Computed values

| formula | symmetry | case | method | remark | result |
|---|---|---|---|---|---|
| Sb3AsN4O4 | P1 | - | PBEsol | - | static k value 8.2 |
| CaAg2ZnF8 | C2/m | (010) face, d_slab = 10.3 Å | r2SCAN+SOC | doubtful: it includes the strain energy of another functional's geometry | surface energy γ 0.37 J m-2 |
| YGa2Sb | P4/mmm | neutral Y monovacancy, 32-atom simulation cell, with respect to the elemental phases | HSE06 | doubtful: it includes the strain energy of another functional's geometry | energy of formation 2.66 eV |
| Sc2Bi3SbTe9 | P1 | - | r2SCAN+D3(BJ) | - | cell parameter a 4.267 angstrom; lattice constant b 10.68 angstrom; c lattice constant 11.35 angstrom |
| palladium phosphide sulfide | P213 | neutral Pd-on-S antisite defect, 24-atom simulation cell, with respect to the elemental phases | r2SCAN | - | energy of formation 1.43 eV |
| CaB2SnO6 | R-3 | neutral Ca monovacancy, 40-atom simulation cell, with respect to the elemental phases | MACE-MPA-0+D3(BJ) (machine-learned potential) | - | energy of formation 9.92 eV |
| 1T-TiS2 | P-3m1 | V substituting for Ti, 1 in 9 | HSE06+D3(BJ) | doubtful: it includes the strain energy of another functional's geometry | substitution energy E_sub 1.70 eV |
| CaCu2Al | P63/mmc | - | PET-OMAD-S (machine-learned potential) | - | C44 16.65 GPa; Poisson's ratio (Voigt–Reuss–Hill average) 0.259; longitudinal sound velocity v_l (polycrystalline) 4.656 km s⁻¹; polycrystalline shear wave velocity 2.654 km s⁻¹; Θ_D (elastic) 330.9 K |
| Cd2HgS3 | Cmc21 | (100) face, d_slab = 12.4 Å | PBEsol | - | ionization potential 5.84 eV |
| Sc7P3 | P63mc | neutral Sc interstitial, 40-atom cell | r2SCAN | - | max. displacement of host atoms 0.688 angstrom |
| Ba3Hf2O7 | I4/mmm | Lu substituting for Hf, 1 in 4 | MS-PBEl | doubtful | net spin magnetic moment per cell 0.999 Bohr magnetons |
| TaMoIr2Co4 | Amm2 | Re substituting for Mo, 1 in 4 | PBEsol | - | substitution energy E_sub 0.27 eV |
| WTi2SiC4 | Pm | neutral Si interstitial, 32-atom cell | PBEsol | - | average DOS within approximately ±0.4 eV of the Fermi level 0.392 states/eV per atom |
| L12 VRh3 | - | Rh-site Sn, 1 in every 24 substituted | MACE-MPA-0 (machine-learned potential) | - | substitution energy E_sub 0.29 eV |
| GeSi5 | P21/m | (010) face, hydrogen-terminated film, 5.8 Å thick | r2SCAN+rVV10 | - | electron affinity χ 3.23 eV |
| Na2PdH4 | I4/mmm | (101) surface, 12.3 Å film | HSE06 | - | vertical distance between the film's topmost and bottommost nuclei 10.05 angstrom; smallest interatomic separation 1.639 angstrom |
| Ti2Ge | I4/mmm | (001) face, d_slab = 7.1 Å | HISS | - | computed energy gap 0.00 eV |
| La6GeSe5 | C2/m | (010) face, d_slab = 6.4 Å | r2SCAN | - | surface energy γ 0.86 J m-2 |
| Ga2AlBN4 | P-42m | neutral N vacancy, 32-atom cell | AK13 | - | net spin magnetic moment per cell 1 Bohr magnetons; largest local spin magnetic moment μ_spin 0.324 Bohr magnetons |
| BeCdSe2 | I-42d | - | HSEsol | - | computed energy gap 2.68 eV |
| Al2TeSe4 | I4/m | (101) face, d_slab = 9.7 Å | HSEsol | - | electron affinity χ 3.99 eV |
| UAu2Al2 | Cmme | U-site La, 1 in every 6 substituted | PBEsol | not the ground state | cell parameter a 6.043 angstrom; lattice constant b 6.138 angstrom; c lattice constant 10.40 angstrom; mean dopant-site bond length (CN = 16) 3.351 angstrom; change in average atomic volume 1.089 % |
| ThHg3 | P63/mmc | Hg-site Ag, 1 in every 18 substituted | r2SCAN | - | average DOS within approximately ±0.4 eV of the Fermi level 0.594 states/eV per atom |
| ScAl2 | P63/mmc | (10-10) surface, 9.2 Å film | optB88-vdW | - | work function 3.74 eV |
| TlFeBr4 | Pnna | (001) face, d_slab = 5.1 Å | HSE06 | not the ground state | total magnetic moment per atom 0.83 μ_B/atom |
| NiAgCu3 | Cm | - | LDA | - | total magnetic moment per atom 0.00 μ_B/atom |
| zinc-blende BP | F-43m | Cd substituting for B, 1 in 27 | r2SCAN | doubtful | net spin magnetic moment per cell 0.407 Bohr magnetons; largest local spin magnetic moment μ_spin 0.024 Bohr magnetons |
| Fr2TeS2 | Cmc21 | (110) face, d_slab = 19.2 Å | PBEsol | - | electron affinity χ 2.35 eV |
| VIr2Al8 | Immm | (001) face, d_slab = 16.6 Å | r2SCAN+SOC | - | work function 4.69 eV |
| MgAs2O6 | P-31m | (11-20) face, d_slab = 7.2 Å | HSE06 | - | computed energy gap 3.89 eV |
| Y2TiPt3Al4 | P-4m2 | neutral Al-on-Pt antisite defect (8-fold site), 30-atom simulation cell | r2SCAN | - | average DOS within approximately ±0.4 eV of the Fermi level 0.620 states/eV per atom |
| Pd4BiAs3 | Imm2 | (010) face, d_slab = 18.0 Å | r2SCAN+SOC | - | work function 5.05 eV |